Crystal  Space group  System  Method  Remark  Result
orthorhombic Y$_3$GaO$_6$  Cmc2$_1$  uniaxial [100] strain of +0.8%  DFT-PBEsol  doubtful  directionally averaged hole effective mass (harmonic mean) 1.817 m₀
monoclinic InAl$_2$Ga$_2$Sb$_5$  Cm  ordered variant in Cm  DFT-PBEsol  -  directionally averaged hole effective mass (harmonic mean) 0.081 m₀; energy relative to the ordered Imm2 structure -0.542 meV per atom